Relaxed structures from a DFT study of La on Hf's site next to Ta on Hf's site in HfZrO4 (Pc); polar orthorhombic phase, Hf and Zr in alternate (001) planes

They can include metastable forms, forms that only their symmetry keeps from distorting, and reference structures, such as a clean host or a free molecule. Many lattices were held, and may come from another functional. Learned potentials proposed many of the starting structures, and made any amorphous part.

A supercell with the defect (22 Hf, 1 La, 96 O, 1 Ta and 24 Zr atoms, charge -1, net moment 1 μB), relaxed in HSE06:
144
Lattice="-5.2731 -10.1022 5.0861 -5.25 5.0511 -10.1482 5.2808 -5.0511 -10.1641" pbc="T T T"
Zr -0.13 -1.222 -17.728
O -1.392 -4.901 -16.478
O -1.383 0.188 -16.441
O -0.713 -2.215 -15.933
Ta -2.379 -6.223 -15.203
Hf 0.209 -3.887 -15.228
Hf -2.435 -1.172 -15.205
O -3.812 -0.175 -13.957
O -3.83 -5.275 -13.947
O -1.192 -4.825 -13.941
O -1.182 0.187 -13.943
O -1.924 -7.208 -13.497
O -4.546 -2.888 -13.417
O 0.705 -2.877 -13.435
O -1.928 -2.165 -13.404
O -4.477 -7.903 -13.082
Zr -0.142 -6.226 -12.693
Zr -2.777 -3.883 -12.694
Zr 2.475 -3.865 -12.697
Zr -0.143 -1.182 -12.688
Zr -2.773 1.192 -12.661
Zr -2.757 -8.927 -12.621
Zr -5.424 -6.206 -12.636
O 3.744 -4.997 -11.479
O -4.03 -10.296 -11.363
O -1.382 -9.94 -11.404
O -4.028 -5.234 -11.383
O 1.182 -5.227 -11.412
O -1.413 -4.876 -11.405
O -4.031 -0.193 -11.406
O -1.393 0.181 -11.402
O -0.726 -7.266 -10.91
O -3.337 -2.861 -10.864
O 1.925 -2.851 -10.885
O -5.966 -2.207 -10.891
O -0.705 -2.196 -10.872
O -5.982 -7.225 -10.816
O -3.324 2.158 -10.824
O -3.282 -7.958 -10.718
Hf 0.195 -8.931 -10.17
Hf -2.455 -11.286 -10.148
Hf -5.076 -8.918 -10.134
Hf 2.797 -6.274 -10.129
Hf -2.436 -6.222 -10.123
Hf -5.068 -3.867 -10.131
Hf 0.19 -3.872 -10.149
Hf -2.435 -1.182 -10.148
Hf -5.07 1.167 -10.131
O -3.837 -10.296 -8.863
O -1.207 -9.904 -8.913
O -3.819 -5.233 -8.875
O 1.409 -5.248 -8.891
O -6.448 -4.879 -8.881
O -1.187 -4.867 -8.883
O -3.811 -0.2 -8.882
O -6.44 0.154 -8.875
O -1.181 0.171 -8.891
O 3.957 -5.013 -8.779
O -1.935 -12.295 -8.398
O 0.701 -7.923 -8.367
O 3.351 -7.322 -8.359
O 0.738 -2.869 -8.352
O -7.141 -2.205 -8.403
O -1.907 -2.186 -8.351
O -4.584 -7.924 -8.308
O -7.205 -7.218 -8.313
O -1.918 -7.196 -8.307
O -4.538 -2.882 -8.34
O -4.557 2.149 -8.323
Zr -0.154 -11.247 -7.662
Zr -2.797 -8.894 -7.627
Zr 2.476 -8.947 -7.598
Zr -5.414 -6.225 -7.589
Zr -0.139 -6.238 -7.594
Zr -8.028 -3.861 -7.609
Zr -2.769 -3.869 -7.602
Zr 2.488 -3.891 -7.618
Zr -5.4 -1.197 -7.602
Zr -0.137 -1.183 -7.614
Zr -2.773 1.177 -7.614
O -9.188 -5.329 -6.376
O -4.039 -10.271 -6.323
O 1.221 -10.263 -6.343
O -1.415 -9.774 -6.35
O -4.021 -5.23 -6.329
O 1.239 -5.223 -6.331
O -1.392 -4.854 -6.329
O -6.628 -4.84 -6.317
O -4.028 -0.182 -6.329
O -1.402 0.176 -6.338
O -0.828 -12.084 -5.961
O -8.488 -2.709 -5.945
O -3.361 -7.889 -5.786
O 1.911 -7.892 -5.8
O -5.988 -7.238 -5.783
O -0.69 -7.208 -5.757
O -3.341 -2.854 -5.796
O 1.922 -2.845 -5.807
O -5.94 -2.168 -5.776
O -0.708 -2.196 -5.801
O -3.363 2.192 -5.802
Hf -2.465 -11.215 -5.107
Hf -5.087 -8.91 -5.062
Hf 0.184 -8.93 -5.083
Hf -7.718 -6.213 -5.06
Hf -2.438 -6.225 -5.072
Hf -5.077 -3.874 -5.066
Hf 0.191 -3.867 -5.067
Hf -2.436 -1.181 -5.069
La 0.103 -13.87 -5.025
O -3.837 -10.278 -3.796
O -1.22 -9.916 -3.818
O -3.82 -5.226 -3.815
O -6.447 -4.87 -3.797
O -1.186 -4.872 -3.812
O -3.834 -0.189 -3.809
O -1.195 0.177 -3.817
O -9.024 -5.296 -3.69
O -1.844 -12.359 -3.378
O -4.555 -7.921 -3.271
O -7.17 -7.258 -3.261
O -1.931 -7.221 -3.265
O -4.567 -2.87 -3.26
O 0.706 -2.872 -3.264
O -1.92 -2.204 -3.297
Zr -2.794 -8.907 -2.528
Zr -5.425 -6.243 -2.527
Zr -0.148 -6.242 -2.541
Zr -2.783 -3.875 -2.542
Zr -0.153 -1.183 -2.518
O -4.047 -10.279 -1.259
O -4.045 -5.239 -1.263
O -1.409 -4.873 -1.258
O -1.424 -9.918 -1.249
O -3.361 -7.901 -0.727
O -5.997 -7.253 -0.722
O -3.368 -2.869 -0.736
O -0.713 -2.213 -0.702
Hf -2.468 -11.275 0.03
Hf -5.092 -8.924 0.013
Hf -2.44 -6.235 0
O -3.851 -10.268 1.247
O -3.823 -5.222 1.246
O -4.573 -7.908 1.791
